DFT results

Calculations on La2 O1 (110) (P4/mmm, #123) (film thickness 12.8 Å) with HSE06 yield a work function of 2.37 eV.

Calculations on a molybdenum dopant on a silicon site (MoSi) (site 3 of 3) in 6H-silicon carbide (P63mc, #186) (1 out of 24) with mBEEF (remark: doubtful: it includes the strain energy of another functional's geometry) yield a substitution energy of 4.18 eV.